{"formula": "wurtzite AlN", "sg": "P63mc", "case": "As on N's site, charge +1, 1 unpaired electron", "xc": "PBEsol", "remark": "its small supercell probably lowers the symmetry; from a small supercell, whose images affect the defect strongly", "nearest-neighbor As–Al distance (2 Al atoms) [Å]": 2.27, "d(As–Al) for the 3rd nearest Al atom [Å]": 2.27, "4th shortest As–Al interatomic distance [Å]": 2.33}